Compound, Symmetry, Method, Calculated largest Eg near the Fermi energy [eV], Calculated energy separation between the highest filled and lowest empty states [eV]
Cd₄HgS₂Se₃, "P1, #1", DFT-HSE06, 1.281, 1.281